DFT results

Be4 Na1 O7 Ta1 (space group P63mc) by r2SCAN => theoretical min. direct gap 4.67 eV
Mg1 Pt2 (space group Fd-3m), neutral V_Mg, Mg-rich regime by r2SCAN => defect formation energy 1.23 eV
copper(I) iodide (space group Pnma), (102) face by r2SCAN+rVV10 => surface formation energy 0.23 J m-2
NaLi2Mg6Ga3Te12 (space group P1) by HSE06 => theoretical band gap E_g 1.49 eV